1. bond-breaking step that turns adsorbed CH3CHCH into adsorbed CH2CHCH plus hydrogen adatom on Hf/N-terminated HfN(100): harmonic transition-state theory on RPBE//rev-vdW-DF2 (remark: the program warned about an electronic state) log10 of the forward rate constant in s⁻¹ (200 °C) -1.8, log10 of the forward rate constant in s⁻¹ (300 °C) 0.5, log10 of the forward rate constant in s⁻¹ (400 °C) 2.2, log10 of the backward rate constant in s⁻¹ (300 °C, per site at unit coverages) -0.2
2. scission of surface-bound CCHCC into surface-bound CCHC and a carbon adatom on Ir(211): harmonic transition-state theory on optB88-vdW//rev-vdW-DF2 (remark: the same calculation in rev-vdW-DF2 missed its lab check on barriers) log10 of the forward rate constant in s⁻¹ (200 °C) -2.8, log10 of the forward rate constant in s⁻¹ (300 °C) 0.0, log10 of the forward rate constant in s⁻¹ (400 °C) 1.9, log10 of the backward rate constant in s⁻¹ (300 °C, per site at unit coverages) -3.5
3. elementary step CH3CCH2* → CH2CCH2* + H* on β-Mo2N(001) (Mo/N termination): harmonic transition-state theory on r2SCAN+rVV10//rev-vdW-DF2 (remark: the same calculation in rev-vdW-DF2 missed its lab check on barriers) log10 of the forward rate constant in s⁻¹ (200 °C) 11.2, log10 of the forward rate constant in s⁻¹ (300 °C) 11.5, log10 of the forward rate constant in s⁻¹ (400 °C) 11.8, log10 of the backward rate constant in s⁻¹ (300 °C, per site at unit coverages) 6.6
4. breakdown of CCCHCO already adsorbed on tungsten (110) into CHCO* and C2*: harmonic transition-state theory on rev-vdW-DF2 (remark: this method missed its lab check on barriers) log10 of the forward rate constant in s⁻¹ (200 °C) 5.6, log10 of the forward rate constant in s⁻¹ (300 °C) 6.9, log10 of the forward rate constant in s⁻¹ (400 °C) 7.9, log10 of the backward rate constant in s⁻¹ (300 °C, per site at unit coverages) -1.5
5. CHC* → C2* + H* on the Si-terminated CoSi2(111) surface: harmonic transition-state theory on r2SCAN+rVV10//rev-vdW-DF2 (remark: the same calculation in rev-vdW-DF2 missed its lab check on barriers) log10 of the forward rate constant in s⁻¹ (200 °C) -1.0, log10 of the forward rate constant in s⁻¹ (300 °C) 1.5, log10 of the forward rate constant in s⁻¹ (400 °C) 3.3, log10 of the backward rate constant in s⁻¹ (300 °C, per site at unit coverages) 4.4
6. reaction TiCpCl3* + H* → TiCl3* + CpH* on N/Ti-terminated TiN(100): harmonic transition-state theory on r2SCAN+rVV10//rev-vdW-DF2 (remark: the same calculation in rev-vdW-DF2 missed its lab check on barriers; the saddle is only one stage's, and another may be higher; a lower minimum lies just before the saddle; DFT didn't follow the whole path) log10 of the forward rate constant in s⁻¹ (200 °C, per site at unit coverages) 7.5, log10 of the forward rate constant in s⁻¹ (300 °C, per site at unit coverages) 8.2, log10 of the forward rate constant in s⁻¹ (400 °C, per site at unit coverages) 8.8
7. elementary step cyclo[C(CHCH3)CHCHCHCH]* → cyclo[C(CHCH2)CHCHCHCH]* + H* on the Ni(111) surface: harmonic transition-state theory on optB88-vdW//rev-vdW-DF2 (remark: the same calculation in rev-vdW-DF2 missed its lab check on barriers) log10 of the forward rate constant in s⁻¹ (200 °C) 7.0, log10 of the forward rate constant in s⁻¹ (300 °C) 8.1, log10 of the forward rate constant in s⁻¹ (400 °C) 8.8, log10 of the backward rate constant in s⁻¹ (300 °C, per site at unit coverages) 6.6, log10 of the reaction probability per collision from the gas (300 °C) 0.0
8. reaction Rh(MeCp)(chd)* → Rh(MeCp)* + chd* on Rh(111), chd: 1,3-cyclohexadiene: harmonic transition-state theory on r2SCAN+rVV10//rev-vdW-DF2 (remark: the same calculation in rev-vdW-DF2 missed its lab check on barriers; the energy of spin polarization is rev-vdW-DF2's; the saddle is mainly another motion than the bond's breaking; the slab's lower magnetic state isn't used) log10 of the forward rate constant in s⁻¹ (200 °C) 2.5, log10 of the forward rate constant in s⁻¹ (300 °C) 4.2, log10 of the forward rate constant in s⁻¹ (400 °C) 5.5, log10 of the backward rate constant in s⁻¹ (300 °C, per site at unit coverages) -15.6, log10 of the reaction probability per collision from the gas (300 °C) 0.0
9. the reaction CH3CCHCCH2* → CH3CCHCCH* + H* on Co/Si-terminated CoSi(100): harmonic transition-state theory on optB88-vdW//rev-vdW-DF2 (remark: the same calculation in rev-vdW-DF2 missed its lab check on barriers) log10 of the forward rate constant in s⁻¹ (200 °C) 10.4, log10 of the forward rate constant in s⁻¹ (300 °C) 10.8, log10 of the forward rate constant in s⁻¹ (400 °C) 11.2, log10 of the backward rate constant in s⁻¹ (300 °C, per site at unit coverages) 9.6
10. surface reaction SiH2N(C(CH3)(NCH3))(CH3)(ads) → Me-amd(ads) + SiH2(ads) on NiSi2(111) (Si termination), Me-amd: N,N'-dimethylacetamidinate: harmonic transition-state theory on optB88-vdW//rev-vdW-DF2 (remark: the same calculation in rev-vdW-DF2 missed its lab check on barriers) log10 of the forward rate constant in s⁻¹ (200 °C) 5.6, log10 of the forward rate constant in s⁻¹ (300 °C) 6.9, log10 of the forward rate constant in s⁻¹ (400 °C) 7.8, log10 of the backward rate constant in s⁻¹ (300 °C, per site at unit coverages) 7.9
11. Ta(HI)NI3* → TaNI3* + HI* on the N-terminated ε-TaN(10-11) surface: harmonic transition-state theory on RPBE//rev-vdW-DF2 (remark: the path may rise further; only an estimate, as no saddle converged) log10 of the forward rate constant in s⁻¹ (200 °C) 12.2, log10 of the forward rate constant in s⁻¹ (300 °C) 12.2, log10 of the forward rate constant in s⁻¹ (400 °C) 12.2, log10 of the backward rate constant in s⁻¹ (300 °C, per site at unit coverages) -1.2
12. elementary step cyclo[CCCCHCH(O)CH]* → cyclo[CCCCCH(O)CH]* + H* on the Mo(110) surface: harmonic transition-state theory on RPBE//rev-vdW-DF2 log10 of the forward rate constant in s⁻¹ (200 °C) 5.7, log10 of the forward rate constant in s⁻¹ (300 °C) 7.0, log10 of the forward rate constant in s⁻¹ (400 °C) 7.9, log10 of the backward rate constant in s⁻¹ (300 °C, per site at unit coverages) 5.0
13. breakdown of CH3NCO already adsorbed on ruthenium (10-11) into CH3N* and CO*: harmonic transition-state theory on rev-vdW-DF2 (remark: this method missed its lab check on barriers) log10 of the forward rate constant in s⁻¹ (200 °C) 9.0, log10 of the forward rate constant in s⁻¹ (300 °C) 9.8, log10 of the forward rate constant in s⁻¹ (400 °C) 10.3, log10 of the backward rate constant in s⁻¹ (300 °C, per site at unit coverages) -1.8, log10 of the reaction probability per collision from the gas (300 °C) 0.0
14. reaction Pt(CH2CHCH2)(CH2CHCH)* → Pt(CH2CHCH2)* + CH2CHCH* on Si-terminated PtSi(011) (axes b < a < c): harmonic transition-state theory on optB88-vdW//rev-vdW-DF2 (remark: the same calculation in rev-vdW-DF2 missed its lab check on barriers; the barrier may be far too high, as the path may not begin at the reactant's lowest pose; DFT didn't follow the whole path) log10 of the forward rate constant in s⁻¹ (200 °C) 4.6, log10 of the forward rate constant in s⁻¹ (300 °C) 6.1, log10 of the forward rate constant in s⁻¹ (400 °C) 7.1, log10 of the backward rate constant in s⁻¹ (300 °C, per site at unit coverages) 3.0
15. reaction TaH3Cp2* + H* → TaH2Cp2* + H2* on Si-terminated TaSi2(10-12): harmonic transition-state theory on optB88-vdW//rev-vdW-DF2 (remark: the same calculation in rev-vdW-DF2 missed its lab check on barriers) log10 of the forward rate constant in s⁻¹ (200 °C, per site at unit coverages) 2.9, log10 of the forward rate constant in s⁻¹ (300 °C, per site at unit coverages) 4.7, log10 of the forward rate constant in s⁻¹ (400 °C, per site at unit coverages) 5.9, log10 of the backward rate constant in s⁻¹ (300 °C, per site at unit coverages) -1.4
16. reaction cyclo[CH2CH2CHCHCH]* → CpH* + H* on Si-terminated IrSi(011) (axes b < a < c): harmonic transition-state theory on r2SCAN+rVV10//rev-vdW-DF2 (remark: the same calculation in rev-vdW-DF2 missed its lab check on barriers) log10 of the forward rate constant in s⁻¹ (200 °C) 2.9, log10 of the forward rate constant in s⁻¹ (300 °C) 4.7, log10 of the forward rate constant in s⁻¹ (400 °C) 5.9, log10 of the backward rate constant in s⁻¹ (300 °C, per site at unit coverages) 3.1
17. surface reaction SiCH3(ads) + H(ads) → CH4(ads) + Si(ads) on Ni-terminated δ-Ni2Si(100) (lattice parameters b < a < c): harmonic transition-state theory on RPBE//rev-vdW-DF2 log10 of the forward rate constant in s⁻¹ (200 °C, per site at unit coverages) -8.5, log10 of the forward rate constant in s⁻¹ (300 °C, per site at unit coverages) -4.8, log10 of the forward rate constant in s⁻¹ (400 °C, per site at unit coverages) -2.1
18. the reaction Al(CH2CHCH2)(C2H5)* → Al(CH2CHCH2)* + C2H5* on Al/Co-terminated CoAl(110): harmonic transition-state theory on optB88-vdW//rev-vdW-DF2 (remark: the same calculation in rev-vdW-DF2 missed its lab check on barriers) log10 of the forward rate constant in s⁻¹ (200 °C) 2.2, log10 of the forward rate constant in s⁻¹ (300 °C) 3.9, log10 of the forward rate constant in s⁻¹ (400 °C) 5.1, log10 of the backward rate constant in s⁻¹ (300 °C, per site at unit coverages) 6.9
19. CH2CH(a) → C2H2(a) + H(a) step on the C49-TiSi2(021) slab terminated by Si (bulk cell with a < c < b): harmonic transition-state theory on RPBE//rev-vdW-DF2 log10 of the forward rate constant in s⁻¹ (200 °C) 4.9, log10 of the forward rate constant in s⁻¹ (300 °C) 6.3, log10 of the forward rate constant in s⁻¹ (400 °C) 7.2, log10 of the backward rate constant in s⁻¹ (300 °C, per site at unit coverages) 7.7
20. the reaction Al(C2H5)2* + TiCl4* → Al(C2H5)2Cl* + TiCl3* on Al-terminated Al3Ti(110): harmonic transition-state theory on RPBE//rev-vdW-DF2 log10 of the forward rate constant in s⁻¹ (200 °C, per site at unit coverages) 6.0, log10 of the forward rate constant in s⁻¹ (300 °C, per site at unit coverages) 7.2, log10 of the forward rate constant in s⁻¹ (400 °C, per site at unit coverages) 8.0, log10 of the backward rate constant in s⁻¹ (300 °C, per site at unit coverages) 9.3
21. decomposition of surface-bound CHCHCHC to surface-bound CHCHC and CH on silicon-terminated Mo3Si(110): harmonic transition-state theory on optB88-vdW//rev-vdW-DF2 (remark: the same calculation in rev-vdW-DF2 missed its lab check on barriers) log10 of the forward rate constant in s⁻¹ (200 °C) -1.7, log10 of the forward rate constant in s⁻¹ (300 °C) 0.9, log10 of the forward rate constant in s⁻¹ (400 °C) 2.7, log10 of the backward rate constant in s⁻¹ (300 °C, per site at unit coverages) 1.5
22. CH2NH* → CHNH* + H* on the Si-terminated Mo5Si3(110) surface: harmonic transition-state theory on optB88-vdW//rev-vdW-DF2 (remark: the same calculation in rev-vdW-DF2 missed its lab check on barriers) log10 of the forward rate constant in s⁻¹ (200 °C) 1.8, log10 of the forward rate constant in s⁻¹ (300 °C) 3.8, log10 of the forward rate constant in s⁻¹ (400 °C) 5.3, log10 of the backward rate constant in s⁻¹ (300 °C, per site at unit coverages) 4.7, log10 of the reaction probability per collision from the gas (300 °C) 0.0
23. the reaction Hf(N(CH3)2)2* → Hf(CH3NCH2)(N(CH3)2)* + H* on Si-terminated HfSi(210) (axes b < c < a): harmonic transition-state theory on rev-vdW-DF2 (remark: this method missed its lab check on barriers; the barrier may be too low, as DFT didn't follow the whole path) log10 of the forward rate constant in s⁻¹ (200 °C) 7.2, log10 of the forward rate constant in s⁻¹ (300 °C) 8.2, log10 of the forward rate constant in s⁻¹ (400 °C) 8.9, log10 of the backward rate constant in s⁻¹ (300 °C, per site at unit coverages) 8.0
24. reaction Ni(dmap)2* → Ni(CH3N(CH3)CH2C(CH3)O)(dmap)* + H* on Ni/Si-terminated NiSi(111), dmap: 1-dimethylamino-2-propoxide: harmonic transition-state theory on rev-vdW-DF2 (remark: this method missed its lab check on barriers) log10 of the forward rate constant in s⁻¹ (200 °C) 6.0, log10 of the forward rate constant in s⁻¹ (300 °C) 7.4, log10 of the forward rate constant in s⁻¹ (400 °C) 8.4, log10 of the backward rate constant in s⁻¹ (300 °C, per site at unit coverages) -8.0, log10 of the reaction probability per collision from the gas (300 °C) 0.0